First-principles data

Q: What does MACE-MPA-0 (machine-learned potential) give for orthorhombic Re2S2TeSe (Imm2)?
A: The K0 is 84 GPa.

Task: estimate the PET-OMAD-S (machine-learned potential) result for PbAg2Se2 (P-3m1).
Answer: K0 58 GPa

Q: What does EAM (force field) give for Au4Pd3 (I4/mmm)?
A: The K0 is 177 GPa.

Task: estimate the SevenNet-0 (machine-learned potential) result for HfPd2P2 (P-3m1).
Answer: K0 151 GPa